First-principles data

When a (10-11)-oriented surface of rhombohedral Ag3Pt2 (R-3m, rhombohedral) (9.6 Å slab) is calculated with GGA-PBEsol, the surface energy is 1.6 J/m2. We ran r2SCAN+SOC on the (100) surface of LaNb2Al4 (I4/mmm) (10.5 Å film) and found that its surface energy is 1.6 J/m2. When a (001)-oriented surface of orthorhombic Ni3CoFe (Cmcm, orthorhombic) (6.9 Å slab) is calculated with MACE-MPA-0 (machine-learned potential), the surface energy is 2.5 J/m2. When the (001) surface of MgTaGe (P4/nmm) (14.0 Å film) is calculated with PET-OMat-S (machine-learned potential), the surface energy is 0.8 J/m2.